DFT results

Within vdW-DF2, nitrogen substituting for oxygen (site 1 of 3) in β-ytterbium pyrosilicate (7.14% N) is found to have a DOS within ~0.4 eV of EF of 0.234 states/eV per atom.
In substituting for Al (site 1 of 2) in Ga3AlN3As [Cm] (1 in 4) was studied in PBEsol (remark: doubtful: it relaxed to a cell whose proportions differ from the given one's by over 8%), where its DOS within ~0.4 eV of EF equals 0.054 states/eV per atom.
Within LDA, a neutral Ca interstitial in Ca2Ag4Al5 [Fmmm] (33-atom cell) is found to have a DOS within ~0.4 eV of EF of 0.352 states/eV per atom.
Within PBEsol, Ni substituting for Al (next to 8 Al and 4 Mn) in Mn5Al8 [R3m] (1 in 16) (remark: doubtful) is found to have a DOS within ~0.4 eV of EF of 0.708 states/eV per atom, a spin polarization ratio near the Fermi energy of -14.17 %, a M_tot per cell of 4.454 μ_B and a maximum spin magnetic moment on a single atom of 1.385 μ_B.
Within vdW-DF3-opt2, Ta4SnC2As [P-6m2] is found to have a DOS within ~0.4 eV of EF of 0.390 states/eV per atom.
Within r²SCAN+rVV10, chromium substituting for platinum in FeSi-type PtAl (1 in 32) is found to have a DOS within ~0.4 eV of EF of 0.165 states/eV per atom, a spin polarization ratio near the Fermi energy of 1.19 %, a M_tot per cell of 4.703 μ_B and a maximum spin magnetic moment on a single atom of 3.644 μ_B.
Within r²SCAN+rVV10, tin substituting for cadmium in CsCl-type YbCd (1 in 16) is found to have a DOS within ~0.4 eV of EF of 5.474 states/eV per atom.
NbW3Mo2 [Imma] was studied in HISS, where its DOS within ~0.4 eV of EF equals 0.306 states/eV per atom.
Within PBEsol, the neutral carbon vacancy (next to 6 V) in Ta3V2C5 [R-3m] (40-atom cell) is found to have a DOS within ~0.4 eV of EF of 0.427 states/eV per atom.
Within HSE06, Zr4NbC4 [I4/m] is found to have a DOS within ~0.4 eV of EF of 0.349 states/eV per atom.
Tungsten substituting for tantalum (site 1 of 2) in Ta3Nb4 [I4/mmm] (1 in 15) was studied in r²SCAN, where its DOS within ~0.4 eV of EF equals 1.303 states/eV per atom.
A neutral niobium-on-tungsten antisite defect in TiNbW2Al12 [Pmmm] (32-atom cell) was studied in HSE06, where its DOS within ~0.4 eV of EF equals 0.154 states/eV per atom.
Within HSE06, SrAu11Cu [P-1] (remark: doubtful) is found to have a DOS within ~0.4 eV of EF of 0.207 states/eV per atom.
A neutral Ti vacancy in Ti6PdBi [Pm-3] (32-atom cell) was studied in r²SCAN+SOC, where its DOS within ~0.4 eV of EF equals 1.137 states/eV per atom.
Within HSEsol, the neutral nickel vacancy (10-fold site) in Ni7GaP2 [I4/mmm] (50-atom cell) is found to have a DOS within ~0.4 eV of EF of 0.301 states/eV per atom.
A neutral Rh-on-Ga antisite in Rh3PtGa2 [P2/m] (24-atom cell) was studied in HSE06, where its DOS within ~0.4 eV of EF equals 0.576 states/eV per atom.
Cd substituting for Cu in Cu2GeTe3 [Imm2] (10% Cd) was studied in r²SCAN-L, where its DOS within ~0.4 eV of EF equals 0.228 states/eV per atom.
Within HSE06, the neutral nickel vacancy (next to 1 Pt and 7 Si) in PtNi3Si5 [P3m1] (36-atom cell) is found to have a DOS within ~0.4 eV of EF of 0.250 states/eV per atom.
NbMoSe3Te [Pmn2_1] was studied in r²SCAN+rVV10, where its DOS within ~0.4 eV of EF equals 0.613 states/eV per atom.
Within PBEsol, Mo [Im-3m] is found to have a DOS within ~0.4 eV of EF of 0.679 states/eV per atom.
A neutral germanium-on-gold antisite defect (next to 1 Au and 2 Ge) in Ba2Au3Ge [Pmm2] (24-atom cell) was studied in HSE06, where its DOS within ~0.4 eV of EF equals 0.419 states/eV per atom.
ZrCo2Zn [P4/mmm] was studied in r²SCAN+rVV10, where its DOS within ~0.4 eV of EF equals 0.301 states/eV per atom.
Within BEEF-vdW, a neutral tin-on-germanium antisite defect (site 1 of 2) in Y8Ge5Sn [I-4] (28-atom cell) is found to have a DOS within ~0.4 eV of EF of 0.455 states/eV per atom.
Within PBEsol, Ti5Se4 [I4/m] is found to have a DOS within ~0.4 eV of EF of 0.737 states/eV per atom.